compound, system, functional, remark, initial-state O 1s binding-energy shift (relative to its element's mean in the defect-free film) [eV], initial-state O 1s binding-energy shift (relative to the same atom without the defect) [eV]
amorphous InGaZnO4 quenched at 3 K/ps, "O atom (neighbours Ga at 1.82 Å (which has 4 O), Ga at 2.07 Å (4 O), In at 2.12 Å (6 O); 3.53 Å from the defect) at an O vacancy holding one H (charge -1; as H on metal; the missing O was bonded to 1 In, 1 Ga and 2 Zn; nearest metals Zn at 1.3 Å, Ga at 1.9 Å, Zn at 1.9 Å, In at 2.6 Å and Ga at 3.2 Å)", DFT (r2SCAN), "not checked against measurements; a learned potential made the glass; it may ionize in a larger cell; metals trap two of the electrons, and in HSE06 such forms are almost never as stable as charge +1; without the cell's charged background, about 0.2 eV higher per unit of positive charge; with the core hole its sign may differ", -0.12, -0.37
amorphous In-Ga-O with In:Ga = 1:5, "O atom (bonded to 1 In and 2 Ga; 3.01 Å from the defect) at interstitial H (charge -1; as H on metal; nearest metals Ga at 1.6 Å, Ga at 1.9 Å, Ga at 2.6 Å, Ga at 2.9 Å and Ga at 3.0 Å)", DFT (r2SCAN), "not checked against measurements; a learned potential made the glass; usually not the lowest form at this charge; without the cell's charged background, about 0.2 eV higher per unit of positive charge; with the core hole its sign may differ", 0.12, -0.14
amorphous indium gallium zinc oxide with an atomic ratio of In:Ga:Zn = 1:4:1, "O atom (bonded to 1 In, 1 Ga and 1 Zn; 3.87 Å from the defect) at interstitial H (charge -1; as a hydroxyl; nearest metals Ga at 2.4 Å, Ga at 2.7 Å, In at 2.8 Å, In at 3.0 Å and Ga at 3.1 Å)", DFT (r2SCAN), "not checked against measurements; a learned potential made the glass; metals trap two of the electrons, and in HSE06 such forms are almost never as stable as charge +1; without the cell's charged background, about 0.2 eV higher per unit of positive charge; with the core hole its sign may differ", -0.55, -0.02
amorphous indium gallium zinc oxide with an atomic ratio of In:Ga:Zn = 3:2:1, "O atom (bonded to 3 In and 1 Zn; 2.95 Å from the defect) at an O vacancy (charge +2; the missing O was bonded to 1 In and 2 Ga; nearest metals Ga at 1.7 Å, In at 2.4 Å, Ga at 2.9 Å, Ga at 3.0 Å and In at 3.4 Å)", DFT (r2SCAN), "not checked against measurements; a learned potential made the glass; includes a lasting rearrangement of the glass; without the cell's charged background, about 0.2 eV higher per unit of positive charge; with the core hole its sign may differ", 0.81, 0.23
amorphous Ga2O3 (a-Ga2O3), "O atom (bonded to 3 Ga; 3.80 Å from the defect) at an O vacancy holding two H (charge 0; as two H on metals; the missing O was bonded to 3 Ga; nearest metals Ga at 1.6 Å, Ga at 2.0 Å, Ga at 2.1 Å, Ga at 3.0 Å and Ga at 3.6 Å)", DFT (r2SCAN), not checked against measurements; a learned potential made the glass; with the core hole its sign may differ, -0.30, 0.00
amorphous In-Zn-O with In:Zn = 5:1, "O atom (bonded to 2 In and 1 Zn; 2.63 Å from the defect) at an O vacancy holding one H (charge +1; as H on metal; the missing O was bonded to 3 In; nearest metals In at 2.0 Å, In at 2.0 Å, In at 2.2 Å, Zn at 3.3 Å and In at 3.6 Å)", DFT (r2SCAN), "not checked against measurements; a learned potential made the glass; without the cell's charged background, about 0.2 eV higher per unit of positive charge; with the core hole its sign may differ", -0.57, 0.26
amorphous indium gallium zinc oxide with an atomic ratio of In:Ga:Zn = 1:2:1, "O atom (bonded to 2 Ga and 1 Zn; 3.76 Å from the defect) at interstitial H (charge +1; as a hydroxyl; nearest metals Zn at 2.4 Å, Ga at 2.4 Å, In at 2.6 Å, In at 2.6 Å and In at 2.7 Å)", DFT (r2SCAN), "not checked against measurements; a learned potential made the glass; without the cell's charged background, about 0.2 eV higher per unit of positive charge; with the core hole its sign may differ", -0.03, 0.04
amorphous In-Ga-O with In:Ga = 1:2, "O atom (bonded to 1 In and 2 Ga; to 2 In and 1 Ga without the defect; 3.18 Å from the defect) at an O vacancy with one H 4.3 Å away (charge +1; as H on metal; the missing O was bonded to 1 In and 2 Ga; the metals nearest to the vacant site are Ga at 1.9 Å, In at 2.0 Å, Ga at 2.3 Å, In at 2.9 Å and Ga at 3.5 Å)", DFT (r2SCAN), "not checked against measurements; a learned potential made the glass; without the cell's charged background, about 0.2 eV higher per unit of positive charge; with the core hole its sign may differ", 0.81, 0.95